- amorphous InGaZnO4 of low density (5.53 g/cm³), O atom (neighbours Ga at 1.96 Å (which has 5 O), Zn at 1.96 Å (4 O), In at 2.17 Å (5 O), In at 2.22 Å (5 O); 2.54 Å from the defect) at interstitial H (charge -1; as H on metal; nearest metals In at 1.9 Å, In at 2.0 Å, Zn at 2.2 Å, Ga at 3.2 Å and Zn at 3.3 Å): r2SCAN ΔSCF (remark: not checked against measurements; a learned potential made the glass; usually not the lowest form at this charge; without the cell's charged background, about 0.2 eV higher per unit of positive charge) O 1s core-level binding energy shift relative to the O average in the defect-free film -0.10 eV